AgNdS2 [P21/c] by GGA-PBE (remark: 4f moments left out) => total magnetic moment per atom 0.00 μB per atom
YCl$_{2}$ [I4/mmm] by GGA-PBE => total magnetic moment per atom 0.00 μB per atom
Be$_{11}$SiB$_{2}$C$_{4}$ [P$\bar{4}$m2] by r²SCAN => total magnetic moment per atom 0.00 μB per atom
LuInN$_{2}$ [Pmc2$_{1}$] by HSEsol => total magnetic moment per atom 0.00 μB per atom
RbCuCrF6 [I-4m2] by r2SCAN+U => total magnetic moment per atom 0.00 μB per atom
rhombohedral KNbO3 [R3m] by GGA-PBEsol => total magnetic moment per atom 0.00 μB per atom
GaSeBr [Pmn2$_{1}$] by r2SCAN+rVV10 => total magnetic moment per atom 0.00 μB per atom
Pb$_{6}$Ge$_{4}$Te$_{5}$S$_{5}$ [Cm] by GGA-PBE => total magnetic moment per atom 0.00 μB per atom
Ca$_{4}$FeO$_{5}$ [C2/m] by r2SCAN+U => total magnetic moment per atom 0.00 μB per atom
NaSiB [P6$_{3}$/mmc] by r2SCAN+rVV10 => total magnetic moment per atom 0.00 μB per atom
Sr$_{2}$BiO$_{3}$I [P2$_{1}$/m] by r2SCAN+rVV10 => total magnetic moment per atom 0.00 μB per atom
CeCu2Al7 [No. 65] by GGA-PBE => total magnetic moment per atom 0.00 μB per atom
NaPdPtZn$_{3}$ [P$\bar{6}$m2] by r²SCAN => total magnetic moment per atom 0.00 μB per atom
Ta$_{2}$MoS$_{6}$ [P6$_{3}$/mcm] by GGA-PBE => total magnetic moment per atom 0.00 μB per atom
K$_{3}$BP$_{2}$ [R$\bar{3}$m] by r2SCAN+rVV10 => total magnetic moment per atom 0.00 μB per atom
Pt$_{2}$CuZn [I4/mmm] by r²SCAN => total magnetic moment per atom 0.00 μB per atom
IrVO$_{4}$ [P2$_{1}$2$_{1}$2] by r²SCAN => total magnetic moment per atom 0.00 μB per atom
BaAgFe$_{4}$O$_{8}$ [C2/m] by r2SCAN+U => total magnetic moment per atom 0.07 μB per atom
rutile-type OsO$_{2}$ by GGA-PBE => total magnetic moment per atom 0.00 μB per atom
AgInTe$_{2}$ [Ima2] by r²SCAN => total magnetic moment per atom 0.00 μB per atom
Cr$_{3}$TeBr$_{6}$Cl [P3m1] by r2SCAN+rVV10 (remark: the magnetic order is undecided) => total magnetic moment per atom 0.82 μB per atom
Li$_{3}$MgPt$_{2}$Sb$_{2}$ [I$\bar{4}$2d] by r²SCAN => total magnetic moment per atom 0.00 μB per atom
Ag$_{6}$W$_{4}$S$_{11}$ [P2$_{1}$/m] by r²SCAN => total magnetic moment per atom 0.00 μB per atom
Sc$_{2}$CS [R$\bar{3}$m] by r2SCAN+rVV10 => total magnetic moment per atom 0.00 μB per atom